Computed values

We ran r²SCAN+U on NiTe₆O₁₃ in #148 (temp. 600 K) and found that its median heat-carrier MFP is 15 nm, its median heat-carrier speed is 2.3 km s⁻¹ and its median phonon lifetime (heat-carrying modes) is 5.8 ps.
When TmBi2O4I in P4/mmm (at 600 K) is calculated with DFT (r2SCAN), the median heat-carrier MFP is 6.8 nm, the median heat-carrier speed is 1.9 km s⁻¹ and the median phonon lifetime (heat-carrying modes) is 4.0 ps.
When trirutile-type Ta₂NiO₆ (temp. 600 K) is calculated with r²SCAN+U, the median heat-carrier MFP is 5.6 nm, the median heat-carrier speed is 2.8 km s⁻¹ and the median phonon lifetime (heat-carrying modes) is 2.0 ps.
We ran r²SCAN+U on pyrochlore Mn₂Sb₂O₇ (temp. 300 K) and found that its median heat-carrier MFP is 16 nm, its median heat-carrier speed is 3.4 km s⁻¹ and its median phonon lifetime (heat-carrying modes) is 4.9 ps.
When mückeite (NiCuBiS₃) (temp. 600 K) is calculated with DFT (r2SCAN), the median heat-carrier MFP is 32 nm, the median heat-carrier speed is 1.7 km s⁻¹ and the median phonon lifetime (heat-carrying modes) is 20 ps.
We ran r²SCAN+U on perovskite CoTmO₃ (temp. 600 K) and found that its median heat-carrier MFP is 31 nm, its median heat-carrier speed is 3.0 km s⁻¹ and its median phonon lifetime (heat-carrying modes) is 7.9 ps.
When SrAt₂ in #164 (temp. 300 K) is calculated with r²SCAN+rVV10, the median heat-carrier MFP is 14 nm, the median heat-carrier speed is 0.99 km s⁻¹ and the median phonon lifetime (heat-carrying modes) is 13 ps.
We ran DFT (r2SCAN) on Ga₅P₃Te₂S in #25 (temp. 600 K) and found that its median heat-carrier MFP is 64 nm, its median heat-carrier speed is 2.2 km s⁻¹ and its median phonon lifetime (heat-carrying modes) is 26 ps.
We ran r²SCAN+rVV10 on rock salt PbTe in #225 (temp. 300 K) and found that its median heat-carrier MFP is 4.8 nm, its median heat-carrier speed is 1.5 km s⁻¹ and its median phonon lifetime (heat-carrying modes) is 3.0 ps.
When GaCoMgO₄ in #91 (temp. 600 K) is calculated with r²SCAN+U, the median heat-carrier MFP is 75 nm, the median heat-carrier speed is 4.3 km s⁻¹ and the median phonon lifetime (heat-carrying modes) is 17 ps.
When SnAg₄P₁₀ in #160 (temp. 600 K) is calculated with DFT (r2SCAN), the median heat-carrier MFP is 32 nm, the median heat-carrier speed is 2.4 km s⁻¹ and the median phonon lifetime (heat-carrying modes) is 8.7 ps.
We ran r²SCAN+rVV10 on Al₂BaS₄ in #97 (temp. 300 K) and found that its median heat-carrier MFP is 16 nm, its median heat-carrier speed is 2.7 km s⁻¹ and its median phonon lifetime (heat-carrying modes) is 6.3 ps.
We ran DFT (r2SCAN) on InScAg₂S₄ in #82 (temp. 300 K) and found that its median heat-carrier MFP is 17 nm, its median heat-carrier speed is 1.4 km s⁻¹ and its median phonon lifetime (heat-carrying modes) is 11 ps.
We ran DFT (r2SCAN) on SrS₃ in #113 (temp. 300 K) and found that its median heat-carrier MFP is 14 nm, its median heat-carrier speed is 2.6 km s⁻¹ and its median phonon lifetime (heat-carrying modes) is 4.6 ps.
We ran DFT (r2SCAN) on zircon-type ScAsO₄ in #141 (temp. 300 K) and found that its median heat-carrier MFP is 25 nm, its median heat-carrier speed is 3.6 km s⁻¹ and its median phonon lifetime (heat-carrying modes) is 5.0 ps.
We ran DFT (r2SCAN) on CrSmS₃ in #62 (temp. 300 K) and found that its median heat-carrier MFP is 34 nm, its median heat-carrier speed is 2.8 km s⁻¹ and its median phonon lifetime (heat-carrying modes) is 11 ps.
When Ru₂Sr₃O₇ in #68 (temp. 300 K) is calculated with DFT (r2SCAN), the median heat-carrier MFP is 1.7 nm, the median heat-carrier speed is 2.2 km s⁻¹ and the median phonon lifetime (heat-carrying modes) is 0.85 ps.
When ordered CdSn₀.₅Ge₀.₅As₂ in #82 (temp. 300 K) is calculated with r²SCAN+rVV10, the median heat-carrier MFP is 250 nm, the median heat-carrier speed is 2.1 km s⁻¹ and the median phonon lifetime (heat-carrying modes) is 100 ps.
We ran DFT (r2SCAN) on O3-ScNaO₂ in #166 (temp. 600 K) and found that its median heat-carrier MFP is 6.1 nm, its median heat-carrier speed is 4.3 km s⁻¹ and its median phonon lifetime (heat-carrying modes) is 1.4 ps.
We ran r²SCAN+U on GaMnYO₅ in #55 (temp. 600 K) and found that its median heat-carrier MFP is 34 nm, its median heat-carrier speed is 3.8 km s⁻¹ and its median phonon lifetime (heat-carrying modes) is 6.0 ps.
When ZnCu₂GeSe₂S₂ in #42 (temp. 300 K) is calculated with DFT (r2SCAN), the median heat-carrier MFP is 150 nm, the median heat-carrier speed is 2.5 km s⁻¹ and the median phonon lifetime (heat-carrying modes) is 50 ps.
We ran DFT (r2SCAN) on Mg3Ti2O7 in Cmc21 (at 300 K) and found that its median heat-carrier MFP is 22 nm, its median heat-carrier speed is 4.2 km s⁻¹ and its median phonon lifetime (heat-carrying modes) is 5.3 ps.
We ran DFT (r2SCAN) on GaAlN2 in I-42d (at 600 K) and found that its median heat-carrier MFP is 150 nm, its median heat-carrier speed is 4.9 km s⁻¹ and its median phonon lifetime (heat-carrying modes) is 28 ps.
When TaLi₇O₆ in #146 (temp. 300 K) is calculated with DFT (r2SCAN), the median heat-carrier MFP is 27 nm, the median heat-carrier speed is 3.5 km s⁻¹ and the median phonon lifetime (heat-carrying modes) is 6.5 ps.
We ran DFT (r2SCAN) on Nb₂Bi₂SrO₉ in #36 (temp. 300 K) and found that its median heat-carrier MFP is 1.1 nm, its median heat-carrier speed is 1.7 km s⁻¹ and its median phonon lifetime (heat-carrying modes) is 0.89 ps.
When BaYCuTe3 in Cmcm (at 300 K) is calculated with r²SCAN+rVV10, the median heat-carrier MFP is 17 nm, the median heat-carrier speed is 1.7 km s⁻¹ and the median phonon lifetime (heat-carrying modes) is 11 ps.
When RhAuS₂ in #15 (temp. 600 K) is calculated with DFT (r2SCAN), the median heat-carrier MFP is 17 nm, the median heat-carrier speed is 2.3 km s⁻¹ and the median phonon lifetime (heat-carrying modes) is 7.5 ps.
We ran DFT (r2SCAN) on Hf3N4 in Fd-3m (at 300 K) and found that its median heat-carrier MFP is 81 nm, its median heat-carrier speed is 3.0 km s⁻¹ and its median phonon lifetime (heat-carrying modes) is 26 ps.
We ran DFT (r2SCAN) on RbEu2F8 in C2/m (at 300 K) and found that its median heat-carrier MFP is 10 nm, its median heat-carrier speed is 2.1 km s⁻¹ and its median phonon lifetime (heat-carrying modes) is 4.5 ps.
When MgInAlS4 in I-4 (at 300 K) is calculated with DFT (r2SCAN), the median heat-carrier MFP is 120 nm, the median heat-carrier speed is 2.6 km s⁻¹ and the median phonon lifetime (heat-carrying modes) is 38 ps.
We ran r²SCAN+U on VFeSbO₆ in #102 (temp. 600 K) and found that its median heat-carrier MFP is 20 nm, its median heat-carrier speed is 3.9 km s⁻¹ and its median phonon lifetime (heat-carrying modes) is 3.6 ps.
When γ′-Co₄N (temp. 600 K) is calculated with DFT (r2SCAN), the median heat-carrier MFP is 4.3 nm, the median heat-carrier speed is 3.3 km s⁻¹ and the median phonon lifetime (heat-carrying modes) is 1.4 ps.